Ag-Zn-Sn compound AgZnSn (space group F-43m) / PET-OMAD-S (machine-learned potential) / longitudinal speed of sound in a polycrystal 3.333 km/s / transverse speed of sound in a polycrystal 1.177 km/s / elastic Debye temperature 144.9 K
Ni-Pd-Sn compound Ni$_{2}$PdSn (space group Cmcm) / PBEsol / volume 13.6 Å³ per atom
B33 NiTi (space group Cmcm), -1.5% equibiaxial strain in (001) / MACE-MPA-0 (machine-learned potential) / energy relative to the unstrained cell 3.152 meV/atom / mean in-plane stress, positive in tension -2.482 GPa
indium zirconium nitride In$_{2}$ZrN$_{2}$ (space group R-3m) / PET-OMAD-S (machine-learned potential) (remark: doubtful: it includes the strain energy of another functional's geometry) / formation energy -0.64 eV per atom
CaMgPH (space group R-3m), +1% equibiaxial strain in (11-20) / r²SCAN+D4 / theoretical smallest direct gap 2.641 eV
ordered CdSe$_{0.5}$Te$_{0.5}$ (space group I-42d), pressurized to 1 GPa / HSE06 / volume 31.3 Å³ per atom
strontium magnesium zinc silicide SrMgZn$_{2}$Si$_{2}$ (space group P-3m1) / HSE06 / density of states within about 0.2 eV of the Fermi level 0.096 states/eV per atom / shear modulus (Hill average) 34.82 GPa / Young's modulus (Hill average) 86.92 GPa / elastic constant C11 147.9 GPa / elastic constant C12 46.98 GPa / elastic constant C13 25.70 GPa
Sr-Pd-Al-Ga compound Sr$_{2}$PdAl$_{2}$Ga (space group P-6m2) / HSE06 / transverse speed of sound in a polycrystal 2.262 km/s / elastic Debye temperature 254.2 K